Calculated properties

## InGaZnO4 quenched into the amorphous state at 270 K ps⁻¹, Zn atom (bonded to 4 O; 2.81 Å from the defect) at an O vacancy holding one H (charge +1; as H on metal; the missing O was bonded to 2 In and 2 Zn; nearest metals In at 1.9 Å, In at 2.4 Å, Zn at 2.8 Å, Zn at 2.8 Å and Zn at 3.0 Å)
LAK on r2SCAN geometries results
remark: such values missed their lab check; a learned potential made the glass
⁶⁷Zn NQCC (C_Q): 19.3 MHz